DFT results

- α-Al2O3 [R-3c, #167], N–vacancy defect pair (N_O–V_Al), charge -3, spin 1/2, about C1 symmetry, nucleus: Al with 6 O at 1.91 to 1.92 Å, part of the defect, 3.71 Å from the atom with the most spin: HSE06 hybrid DFT (remark: the isotropic part lacks core polarization) smallest-magnitude principal value of the ²⁷Al hyperfine tensor 0.51 MHz, aluminum-27 A-tensor principal value ranked second by magnitude -0.73 MHz, principal ²⁷Al hyperfine coupling of largest magnitude -0.74 MHz
- wurtzite AlN [P6_3mc, #186], vacancy–H defect pair (V_Al–H_i), charge +1, spin 3/2, about Cs symmetry, nucleus: Al with 4 N at 1.87 to 1.89 Å, 1.89 Å from the atom with the most spin, mean of 2 alike: HSE06 hybrid DFT (remark: a state with opposed spins is lower; the ground state is unsure; the isotropic part lacks core polarization) smallest-magnitude principal value of the ²⁷Al hyperfine tensor -9.06 MHz, aluminum-27 A-tensor principal value ranked second by magnitude -9.79 MHz, principal ²⁷Al hyperfine coupling of largest magnitude -10.1 MHz